crystal & symmetry & system & theory & remark & result \\
\hline
monoclinic RhPt$_{8}$Al$_{2}$ & #12 & - & HSE06 & - & density of states within about 0.4 eV of the Fermi level 0.562 states/eV per atom \\
tetragonal Ca$_{2}$PdAu & #123 & neutral point defect H$_{i}$, 32-atom cell & HSE12 & - & density of states within about 0.4 eV of the Fermi level 0.365 states/eV per atom \\
tetragonal AuAg$_{2}$Sn & #123 & point defect Mg$_{Ag}$, 1 in 16 & HSE06 & - & density of states within about 0.4 eV of the Fermi level 0.248 states/eV per atom \\
monoclinic Y$_{6}$C$_{2}$PS$_{3}$ & #12 & point defect Si$_{C}$, 1 in 6 & r2SCAN+rVV10 & - & density of states within about 0.4 eV of the Fermi level 0.163 states/eV per atom \\
tetragonal LaAgIn$_{5}$ & #123 & point defect Sr$_{La}$, 1 in 4 & HSE06 & - & density of states within about 0.4 eV of the Fermi level 0.399 states/eV per atom \\
tetragonal FeCoNiGa & #119 & point defect Ru$_{Co}$, 1 in 8 & PBEsol & - & density of states within about 0.4 eV of the Fermi level 0.703 states/eV per atom; spin polarisation near the Fermi level -40.65 %; net spin moment of the cell 31.53 μB; largest spin moment on one atom 2.708 μB \\
PdAuSn4 & P4/mmm & - & vdW-DF & - & density of states within about 0.4 eV of the Fermi level 0.513 states/eV per atom \\
trigonal IrGe$_{4}$ & #152 & point defect Ru$_{Ir}$, 1 in 6 & HSE06 & - & density of states within about 0.4 eV of the Fermi level 0.182 states/eV per atom \\
GeSi8C & R3m & P substituting for Si (site 1 of 8), 1 in 32 & TPSS & - & density of states within about 0.4 eV of the Fermi level 0.080 states/eV per atom \\
tetragonal MgRh$_{2}$NiC & #123 & - & LDA & - & density of states within about 0.4 eV of the Fermi level 0.417 states/eV per atom \\
Nb2Si3C5 & P3m1 & B substituting for C (site 3 of 5), 1 in 20 & BEEF-vdW & - & density of states within about 0.4 eV of the Fermi level 0.346 states/eV per atom \\
monoclinic Hf$_{10}$VSnSb$_{4}$ & #5 & point defect P$_{Sb}$, 1 in 8 & r2SCAN+rVV10 & - & density of states within about 0.4 eV of the Fermi level 0.720 states/eV per atom \\
cubic EuPt$_{4}$In & #216 & - & r2SCAN & - & density of states within about 0.4 eV of the Fermi level 1.399 states/eV per atom; spin polarisation near the Fermi level 74.57 %; largest spin moment on one atom 6.719 μB \\
AuAg3In2 & P3m1 & Hg substituting for Ag (site 4 of 6), 1 in 24 & r2SCAN & - & density of states within about 0.4 eV of the Fermi level 0.316 states/eV per atom \\
monoclinic ordered TaMoSe$_{3.5}$Te$_{0.5}$ & #6 & neutral point defect Se$_{Mo}$ (next to 5 Se and 1 Te), 24-atom cell & HISS & - & density of states within about 0.4 eV of the Fermi level 0.274 states/eV per atom \\
trigonal ZrPtSe$_{2}$Te$_{2}$ & #156 & - & optB88-vdW & - & density of states within about 0.4 eV of the Fermi level 0.319 states/eV per atom \\
tetragonal Ca$_{2}$Au$_{3}$Zn$_{4}$Al & #115 & neutral point defect Al$_{Au}$ (8-fold site), 30-atom cell & PBEsol & - & density of states within about 0.4 eV of the Fermi level 0.426 states/eV per atom \\
hexagonal HfAuIn & #187 & point defect Ag$_{Au}$, 1 in 12 & PBEsol & doubtful & density of states within about 0.4 eV of the Fermi level 0.476 states/eV per atom \\
TaNbCo3Cu & R3m & - & LDA & - & density of states within about 0.4 eV of the Fermi level 1.355 states/eV per atom \\
monoclinic Eu$_{2}$SO$_{6}$ & #15 & - & PBEsol & - & density of states within about 0.4 eV of the Fermi level 1.359 states/eV per atom; spin polarisation near the Fermi level 100 %; largest spin moment on one atom 6.080 μB \\
triclinic Fe$_{9}$O$_{10}$ & #2 & - & HSE06 & not the ground state & density of states within about 0.4 eV of the Fermi level 0.026 states/eV per atom; spin polarisation near the Fermi level -100 %; largest spin moment on one atom 4.001 μB \\
NiAs-type SnCu & #194 & point defect Pd$_{Sn}$, 12.5% Pd & r2SCAN+SOC & - & density of states within about 0.4 eV of the Fermi level 0.351 states/eV per atom \\
tetragonal Pt$_{2}$Cu$_{3}$ & #84 & - & LDA & - & density of states within about 0.4 eV of the Fermi level 0.647 states/eV per atom \\
tetragonal Sn$_{4}$S$_{5}$ & #87 & neutral point defect V$_{S}$ (5-fold site), 36-atom cell & PBEsol & - & density of states within about 0.4 eV of the Fermi level 0.336 states/eV per atom \\